* Ni₂Bi₃ [R-3c]: r2SCAN electric field gradient V_zz at Ni -1.39 ×10²¹ V/m², asymmetry parameter of the electric field gradient at Ni 0.00, unsigned quadrupole coupling constant (QCC) of Ni 5.44 MHz, highest zero-field quadrupole resonance frequency of the Ni nuclei 2.72 MHz, electric field gradient V_zz at Bi 39.7 ×10²¹ V/m², asymmetry parameter of the electric field gradient at Bi 0.31
* VO(AsO₄) [Pna2₁]: r2SCAN E(VB) − E(VB−1) 0.00 eV
* Li₂PbUCl₈ [P-1]: r2SCAN+U density of states effective mass for electrons 11 mₑ, N_c at room temperature 9.7e+20 cm^-3, separation between the lowest conduction band and the next one of the same spin 0.37 eV, separation between E_c↑ and E_c↓ 1.00 eV, effective hole mass 8.0 mₑ, density-of-states mass m_d* for holes 4.5 mₑ
* YRhPdZn [F-43m]: r2SCAN Y 4d electron count per atom (filled states) 2.2, occupied Y 4d band center relative to the Fermi level -3.10 eV, Rh 4d electron count per atom (filled states) 8.6, occupied Rh 4d band center relative to the Fermi level -2.40 eV, Pd 4d electron count per atom (filled states) 9.3, occupied Pd 4d band center relative to the Fermi level -3.67 eV